Computed values

## ZnHgS2 (space group P-4m2)
WC results
calculated energy gap: 0.40 eV

## rutile TiO₂ (110) (space group P4₂/mnm, #136), 9.6 Å thin film
LDA results
surface energy: 1.07 J m-2
experiment: TiO2 (rutile, P42/mnm): mean surface energy 2.2 J/m² (anhydrous surface)

## tetragonal SnO₂ (100) (space group P4₂/nmc, #137), 14.4 Å thin film
r2SCAN results
electron affinity: 6.17 eV
experiment: SnO2 (rutile, P42/mnm): electron affinity 4.5 eV (approximate, from conduction band minimum versus vacuum)

## orthorhombic MgZn₂HgSe₄ (space group Pmm2, #25)
r2SCAN results
V/N: 25.2 Å^3/atom

## orthorhombic Pb₂ZrTiO₆ (space group Imm2, #44)
PBE results
volumetric mass density: 7.754 g/cm^3
average distance from each atom to its closest neighbor: 2.039 Å
cell length a: 5.806 Å
unit cell dimension b: 8.098 Å
unit cell dimension c: 5.917 Å
Zr–neighbour distance averaged over the 6 closest atoms: 2.127 Å

## Mg5Hg3 (space group P63/mcm), neutral Mg vacancy (5-fold site), 32-atom cell
SCAN results
electronic density of states near the Fermi level (within about 0.4 eV): 0.324 states/eV per atom

## orthorhombic Na₂Te (space group Pnma, #62)
MACE-MPA-0 (machine-learned potential) results
formation energy from the elements: -0.93 eV/atom
experiment: Na2Te (II): formation enthalpy -84 kcal/mol

## GeSi7 (space group Cmm2)
PET-OMat-S (machine-learned potential) results
V/N: 21.9 Å^3/atom

## rhombohedral TaVC₂ (112̄0) (space group R3̄m, #166), 4.6 Å thin film
PBE results
work function φ: 4.16 eV

## orthorhombic Pb₃Se₂Te (100) (space group Immm, #71), 8.9 Å thin film
PBEsol results
VBM depth below vacuum: 4.67 eV

## orthorhombic CoFe (100) (space group Cmmm, #65), 6.9 Å thin film
PBE results
total magnetic moment per atom: 2.27 Bohr magnetons per atom

## Ga5As2Sb3 (space group R3m), (11-20) surface, 8.4 Å film
MACE-MPA-0 (machine-learned potential) results
surface energy: 0.42 J m-2

## orthorhombic WMoN₂ (space group Imm2, #44)
PBEsol results
cell length a: 2.843 Å
unit cell dimension b: 5.694 Å
unit cell dimension c: 4.928 Å
volumetric mass density: 12.81 g/cm^3
average distance from each atom to its closest neighbor: 2.153 Å
minimum interatomic distance: 2.153 Å

## orthorhombic TiGeSi (110) (space group Fdd2, #43), 10.6 Å thin film
r2SCAN results
electronic density of states near the Fermi level (within about 0.2 eV): 0.441 states/eV per atom

## rhombohedral InBNSb (112̄0) (space group R3m, #160), 7.2 Å thin film
LDA results
remark: doubtful: it includes the strain energy of another functional's geometry
surface energy: 0.79 J m-2

## orthorhombic Ge₃Si₃N₈ (space group Imm2, #44), neutral Ge vacancy defect (4-fold site), supercell size: 28 atoms
PBE+D3 results
remark: doubtful: the cell, or its vacuum, may be too small for this result
calculated maximum bandgap in the neighbourhood of the Fermi energy: 1.314 eV
calculated E_gap (HOMO-LUMO): 0.000 eV